{"compound": "ethanol adsorbed on clean Mo(110)", "system": "molecularly adsorbed at 0.89 per nm²", "method": "r²SCAN+rVV10", "shortest bond from adsorbate O to surface Mo [Å]": 2.36, "largest change in C-O bond length on adsorption [Å]": 0.049, "largest change in O-H bond length on adsorption [Å]": 0.014}
{"compound": "dissociative electron attachment to gas-phase HOBr yielding Br⁻ and OH", "method": "CCSD(T)//ωB97X-D3(BJ)", "remark": "not checked against measurements", "thermochemical threshold energy at 0 K [eV]": -1.19}
{"compound": "amorphous Si3N4 with 4.3 NH2 and 4.3 NH per nm²", "system": "reaction [C4H11N]* + MoO2Cl2 → [C4H11N]·MoO2Cl2 at a full inhibitor layer of butylamine (bound by BuNH2 → C4H11N*; 1.7 per nm²), less one molecule per cell,, 1.16 nm² cell", "method": "rev-vdW-DF2//r²SCAN+rVV10", "remark": "not checked against measurements; its edge-sharing tetrahedra may be unusually reactive; one patch of a glass that a learned potential made; the reference layer relaxed to a lower form; the slab has a lower form", "transition-state energy (relative to the separated reactants) [eV]": 0.38, "activation barrier (from the adsorbed state) [eV]": 1.87, "reaction energy (from the separated reactants to the adsorbed products) [eV]": -0.20, "reaction energy (from the separated reactants to the separated products) [eV]": 0.68}
{"compound": "non-crystalline In-Ga oxide of metal composition In:Ga = 1:5", "system": "O atom (bonded to 3 Ga; 3.82 Å from the defect) at interstitial H (charge -1; as H on metal; nearest metals Ga at 1.6 Å, Ga at 2.6 Å, Ga at 3.1 Å, Ga at 3.2 Å and Ga at 3.3 Å)", "method": "LAK on r²SCAN geometries", "remark": "such values missed their lab check; a learned potential made the glass; usually not the lowest form at this charge", "quadrupole coupling C_Q of ¹⁷O [MHz]": 5.71}
{"compound": "HCl attack on a Ga(OH)2(H2O)-AsH2 cluster representing GaAs with Ga–As bond rupture in aqueous medium", "system": "extra explicit H2O: 3, etchant: 1 mol/L, preassociated, pathway: direct, no adduct", "method": "DLPNO-CCSD(T)/CBS//B3LYP-D4 plus ωB97M-V/SMD solvation", "remark": "this method missed its lab check; includes the metal's uptake of water; the metal may hold too few waters", "Gibbs energy of the reactant complex relative to the separated reactants (25 °C) [kJ/mol]": -27.6, "Gibbs energy of the first transition state relative to the separated reactants (H transfer, 25 °C) [kJ/mol]": 34.0, "Gibbs energy of the intermediate relative to the separated reactants (with the bond whole and no new group other than water on the metal, 25 °C) [kJ/mol]": 10.3, "Gibbs energy of the second transition state relative to the separated reactants (Ga-Cl forms and Ga-As breaks, 25 °C) [kJ/mol]": 18.0, "Gibbs energy of the product complex relative to the separated reactants (25 °C) [kJ/mol]": -37.7}
{"compound": "a-InGaZnO4 (low density, 4.75 g/cc)", "system": "Zn atom (bonded to 4 O; 2.98 Å from the defect) at interstitial H (charge -1; as a hydroxyl; nearest metals Ga at 2.3 Å, In at 2.6 Å, Zn at 3.0 Å, Ga at 3.1 Å and In at 3.1 Å)", "method": "LAK on r²SCAN geometries", "remark": "such values missed their lab check; a learned potential made the glass; metals trap two of the electrons, and in HSE06 such forms are almost never as stable as charge +1", "quadrupole coupling C_Q of ⁶⁷Zn [MHz]": -17.2}
{"compound": "glassy AlF3", "system": "reaction Al* + F* + H2(g) → AlH* + HF(g) at a top Al atom (originally bonded to 5 F), 1.39 nm^2 surface supercell", "method": "RPBE//r²SCAN+rVV10", "remark": "not checked against measurements; one site of one small amorphous model", "reaction energy of the ligand's uptake [eV]": 1.54}
{"compound": "β-ZrF4(100) with one added ZrF4 unit", "system": "ligand transfer F* + SiHCl(CH3)2 → Cl* + SiHF(CH3)2, which hands Cl to the added Zr atom (originally bonded to 6 F), 1.54 nm^2 surface supercell", "method": "HSE06-D3(BJ)//r²SCAN+rVV10", "remark": "not checked against measurements", "adsorption energy before reaction (negative if bound) [eV]": -0.68, "reaction energy (from the separated reactants to the separated products) [eV]": -0.10, "reaction energy (from the separated reactants to the adsorbed products, before desorption) [eV]": -0.93, "desorption energy of the gaseous product [eV]": 0.83}
{"compound": "α-quartz SiO2", "space_group": "P3221, trigonal", "system": "Ge on the Si site complexed with an O self-interstitial (Ge_{Si}–O_{i}), charge -1, spin 1/2, about C1 symmetry, nucleus: O with 1 Si at 1.70 Å and 1 Ge at 1.91 Å, part of the defect and with the most spin", "method": "PBEsol on HSE06 geometries", "isotropic ¹⁷O hyperfine coupling a [MHz]": -7.38, "axial ¹⁷O hyperfine coupling b (A∥ = a + 2b) [MHz]": -83.8, "quadrupole coupling eQVzz/h of ¹⁷O [MHz]": -6.78, "net spin on the atom (in its Voronoi cell) [electrons]": 0.511}
{"compound": "amorphous 4:2:3 indium-gallium-zinc oxide", "system": "O atom (bonded to 1 In, 1 Ga and 1 Zn at 1.81 to 2.23 Å), non-defective cell, melt-quench realization 4", "method": "LAK on r²SCAN geometries", "remark": "such values missed their lab check; a learned potential made the glass", "quadrupole coupling C_Q of ¹⁷O [MHz]": 4.13}
{"compound": "magnesium-doped wurtzite ZnO (33.3% of cation sites)", "system": "(0001) film, in-plane biaxial strain -2%, a single quasi-random Zn32Mg16O48 configuration", "method": "DFT (PBEsol)", "remark": "the same calculation in r2SCAN+rVV10 missed its lab check", "optical permittivity perpendicular to c": 4.07, "optical permittivity along c": 4.21}
{"compound": "Ta2OsB2", "space_group": "P4/mnc, tetragonal", "system": "geometry optimized at the r²SCAN level", "method": "r²SCAN with spin–orbit coupling + Boltzmann transport with a constant mean free path", "remark": "the same calculation in r2SCAN missed its lab check; the mean Hall coefficient's sign depends on the scattering that is assumed", "ordinary weak-field Hall coefficient at 295 K (negative if electron-like) (field along a) [×10⁻¹⁰ m³/C]": 6.92, "ordinary weak-field Hall coefficient at 295 K (negative if electron-like) (field along c) [×10⁻¹⁰ m³/C]": -13.9, "ordinary weak-field Hall coefficient at 295 K (negative if electron-like) (averaged over directions) [×10⁻¹⁰ m³/C]": -0.011}